With r²SCAN-D4//ωB97X-D3(BJ), we obtain for the gas-phase dissociative ionization e⁻ + Ru(CO)(PMe3) → Ru(PMe3) + CO⁺ + 2 e⁻ (remark: not checked against measurements; a ground state's spin is unsure) a thermodynamic energy threshold E$_{thr}$ at 0 K of 16.64 eV.